Computed values

Pd$_{2}$ZnSi (P2$_{1}$, No. 4), (010) facet
functional: r²SCAN
surface formation energy: 1.20 J/m2

ScAlN$_{2}$ (P3m1, No. 156), (01$\bar{1}$1) facet
functional: r²SCAN
remark: may be polar
surface formation energy: 2.37 J/m2

HfZrO$_{4}$ (P2$_{1}$, No. 4), (111) facet
functional: r²SCAN
surface formation energy: 1.43 J/m2

wurtzite-derived Mg2SbN3 (Cmc21), (001) surface
functional: r2SCAN+rVV10
remark: may be polar
surface formation energy: 1.84 J/m2

Bi$_{23}$IrO$_{36}$ (P1, No. 1), (21$\bar{2}$) facet
functional: r²SCAN
remark: may be polar
surface formation energy: 0.42 J/m2

Ni$_{6}$GeP$_{2}$ (P$\bar{6}$2c, No. 190), (11$\bar{2}$2) facet, NM calculation
functional: r²SCAN
surface formation energy: 1.22 J/m2

Zr$_{3}$InN (Cmcm, No. 63), (010) facet
functional: r²SCAN
surface formation energy: 1.76 J/m2

HfPd$_{3}$ (P6$_{3}$/mmc, No. 194), (10$\bar{1}$3) facet
functional: r²SCAN
surface formation energy: 1.90 J/m2

PdPt$_{5}$ (C2/m, No. 12), (13$\bar{1}$) facet
functional: r²SCAN
surface formation energy: 1.67 J/m2

Cu$_{2}$Ge$_{3}$O$_{8}$ (C2/m, No. 12), (100) facet
functional: r2SCAN+U+rVV10
surface formation energy: 0.86 J/m2

C16 Zr$_{2}$Ni (I4/mcm, No. 140), (110) facet, NM calculation
functional: r²SCAN
surface formation energy: 2.01 J/m2

MgGaSbTe (R3m), (01-15) surface
functional: r2SCAN+rVV10
remark: may be polar
surface formation energy: 0.67 J/m2

Ta4GeC3 (P63/mmc), (10-11) surface
functional: GGA-PBEsol
surface formation energy: 2.35 J/m2

Ti$_{10}$O$_{19}$ (C2/m, No. 12), (20$\bar{9}$) facet
functional: r²SCAN
surface formation energy: 0.88 J/m2

Li13GaNb14O28 (P-3), (0001) surface
functional: r²SCAN
remark: may be polar
surface formation energy: 0.86 J/m2

Sr$_{3}$LaAl$_{2}$Ta$_{2}$O$_{12}$ (Pn$\bar{3}$m, No. 224), (110) facet
functional: r²SCAN
surface formation energy: 1.33 J/m2

CaB$_{3}$N (P4/mbm, No. 127), (101) facet
functional: r²SCAN
surface formation energy: 1.21 J/m2

Mg$_{2}$TlSn$_{2}$As$_{5}$ (P$\bar{4}$, No. 81), (001) facet
functional: r2SCAN+rVV10
remark: may be polar
surface formation energy: 0.83 J/m2

BaSc$_{2}$HfInCO (P4/nmm, No. 129), (001) facet
functional: r²SCAN
surface formation energy: 0.23 J/m2

CaAs$_{2}$O$_{6}$ (C2/c, No. 15), (010) facet
functional: r²SCAN
surface formation energy: 0.52 J/m2

PtTe (P6$_{3}$/mmc, No. 194), (21$\bar{3}$0) facet
functional: r²SCAN
remark: perhaps lowered by a distortion
surface formation energy: 0.36 J/m2

TlAlO$_{2}$ (R$\bar{3}$m, No. 166), (11$\bar{2}$3) facet
functional: r²SCAN
surface formation energy: 0.19 J/m2

ZrSi (I4$_{1}$/amd, No. 141), (001) facet
functional: r²SCAN
surface formation energy: 2.10 J/m2

Li$_{3}$Ni$_{2}$ZnAs$_{3}$ (Amm2, No. 38), (102) facet, NM calculation
functional: r2SCAN+rVV10
surface formation energy: 0.91 J/m2

PbTi$_{3}$O$_{7}$ (C2/c, No. 15), (11$\bar{1}$) facet
functional: r²SCAN
surface formation energy: 0.82 J/m2

Na14Cd3Sb4O20 (P-1), (1-10) surface
functional: r²SCAN
surface formation energy: 0.90 J/m2

Zn$_{2}$Ti$_{4}$N$_{3}$ (P$\bar{3}$m1, No. 164), (0001) facet
functional: r²SCAN
surface formation energy: 1.08 J/m2

Ti$_{6}$IrSnO (Pmn2$_{1}$, No. 31), (103) facet
functional: GGA-PBEsol
surface formation energy: 2.06 J/m2

La2Ru3Ge5 (Ibam), (211) surface
functional: r²SCAN
remark: perhaps lowered by a distortion
surface formation energy: 1.30 J/m2

Na$_{6}$WSiS$_{8}$ (I$\bar{4}$, No. 82), (112) facet
functional: r²SCAN
remark: may be polar
surface formation energy: 0.31 J/m2

CaLaLuO$_{2}$F$_{4}$ (P3m1, No. 156), (01$\bar{1}$1) facet
functional: r²SCAN
surface formation energy: 0.61 J/m2

SrLa7GaAl7O24 (R3), (10-10) surface
functional: r²SCAN
surface formation energy: 1.54 J/m2